Compound & Space group & System & Method & Remark & Zero-phonon transition energy for electron capture by the q = +1 defect [eV] & Lattice relaxation energy for electron capture by the +1 charge state [eV] & ⟨ħω⟩ (e⁻ capture, initial q = +1) [meV] & Lower bound on the electron–phonon coupling strength (Huang–Rhys S) for electron capture at defect charge +1 & Configuration-coordinate crossing-point barrier for electron capture by the +1 charge state [eV] & Emission linewidth at 300 K for electron capture by the +1 charge state [eV] \\
\hline
InAl3As4 & P-43m & interstitial Mo, an ordered alloy & r2SCAN with HSE06 band edges & a lower state may be missing & 1.09 & 0.15 & 35 & 4.4 & 1.44 & 0.22 \\